First-principles data

Crystal	Symmetry	System	Theory	Remark	Result	lab value
trigonal CoNiW2As4	No. 164	in the unit cell of CoNiW2P4	DFT (r2SCAN)	-	mean distance to the nearest neighbour 2.315 Å; mean distance from the As site to its 6 nearest neighbours 2.370 Å	-
orthorhombic VMo	No. 65	-	LAK	-	calculated band gap 0.00 eV	-
monoclinic In6NbSbTe4	No. 12	-	DFT (r2SCAN)	without LO-TO splitting	highest zone-center phonon 176 cm-1	-
monoclinic BAl2N3	No. 9	biaxial ε_∥ = +2%, (100) plane	rev-vdW-DF2	-	calculated smallest direct gap 3.256 eV	-
Ba2FeTaO6	Fm-3m	-	DFT (r2SCAN)	not the ground state	volume 13.4 Å³/atom	-
orthorhombic MgSnPbTe3	No. 44	-	DFT (r2SCAN)	-	electron effective mass 0.23 m_e	-
monoclinic ordered Sn0.625Si0.375	No. 6	-	DFT (PBEsol)	-	volume 28.7 Å³/atom	-
cubic LuCu4In	No. 216	-	HISS	-	volume 15.4 Å³/atom	-
orthorhombic TiNbGaAl	No. 47	biaxial ε_∥ = -2%, (100) plane	DFT (r2SCAN)	-	lowest optical phonon at the zone centre (negative if imaginary) 163.4 cm⁻¹	-
orthorhombic Pb3Ge5	No. 25	-	DFT (PBEsol)	-	elastic Debye temperature 178.7 K	-
tetragonal V4Si3GeS4	No. 121	-	rVV10	-	volume 14.4 Å³/atom	-
trigonal ordered MgSe0.5Te0.5	No. 156	-	PET-OMAD-S (machine-learned potential)	-	shear modulus (Hill average) 11.37 GPa; Young's modulus (Hill average) 31.08 GPa; elastic constant C11 55.52 GPa; elastic constant C12 34.04 GPa; elastic constant C13 28.26 GPa; elastic constant C33 57.97 GPa	-
ferroelectric orthorhombic ZrO2	-	biaxial ε_∥ = +0.5%, (010) plane	rigid-ion Morse (force field)	-	energy relative to the unstrained cell 0.935 meV/atom; mean in-plane stress, positive in tension 2.607 GPa	-
trigonal HfTi2GeC4	No. 156	in the unit cell of HfTi2SiC4	DFT (PBEsol)	-	calculated smallest direct gap 0.812 eV	-
TaMo3	Immm	-	r2SCAN+D3(BJ)-ATM	-	volume 16.0 Å³/atom	-
tetragonal ordered Mg0.25Zn0.75S	No. 115	-	DFT (PBEsol)	-	static dielectric constant 8.4	-
rhombohedral CsAu2RhCl6	No. 148	-	hybrid DFT (HSE06)	-	calculated band gap 2.72 eV	-
trigonal V2O	No. 164	-	DFT (PBEsol)	-	density of states within about 0.2 eV of the Fermi level 0.694 states/eV per atom; mean Fermi velocity 2.566 10⁵ m/s	-
tetragonal Ti2CuSn	No. 123	-	hybrid DFT (HSE06)	-	density of states within about 0.2 eV of the Fermi level 0.740 states/eV per atom; mean Fermi velocity 3.496 10⁵ m/s	-
NaLiAg2HfS4	P-42m	-	DFT (PBEsol)	-	lowest optical phonon at the zone centre (negative if imaginary) 43.05 cm⁻¹; mean electronic relative permittivity 4.542; long-wavelength refractive index (mean over directions) 2.131; birefringence (extraordinary less ordinary index) -0.220	-
orthorhombic ordered Ge0.5Si4.5C	No. 25	-	PET-MAD-S 1.6 (machine-learned potential)	-	volume 16.5 Å³/atom	-
monoclinic ZrTiSe2Te2	No. 10	-	HSE06+D3(BJ)	-	formation energy -1.15 eV/atom	-
tetragonal AgInGeSe4	No. 82	+1.5% axial strain along [001] at fixed cross-section	DFT (PBEsol)	-	calculated band gap 0.76 eV	unstrained AgInGeSe4 (tetragonal): band gap 1.58 eV
rhombohedral Nb2Cr3Mo	No. 166	-	hybrid DFT (HSE06)	-	volume 14.4 Å³/atom	-
rhombohedral LiHgN	No. 160	-	hybrid DFT (HSE06)	-	calculated band gap 0.00 eV	-
monoclinic Ca4PtPd	No. 12	-	HISS	-	calculated band gap 0.00 eV	-
tetragonal LiAgAl2Se4	No. 121	+1.8% shear, axes [110] and [001]	DFT (r2SCAN)	without LO-TO splitting	highest zone-center phonon 410 cm-1	-
cubic Fr2BaSrF6	No. 225	biaxially strained by +2% in the (111) plane, cell otherwise fixed	optB88-vdW	-	calculated band gap 5.41 eV	-
trigonal GaIn2Sb3	No. 156	-	DFT-LDA	-	density of states within about 0.2 eV of the Fermi level 0.041 states/eV per atom	-
monoclinic Cs3In2I5	No. 12	-	DFT (r2SCAN)	-	volume 51.7 Å³/atom	-
CoAg2SnTe4	I-42m	-	hybrid DFT (HSE06)	not the ground state	largest spin moment on one atom 2.532 μB	-
hexagonal Y2Cu2GeSn	No. 187	in the unit cell of La2Cu2GeSn	DFT (PBEsol)	-	density of states within about 0.2 eV of the Fermi level 0.479 states/eV per atom	-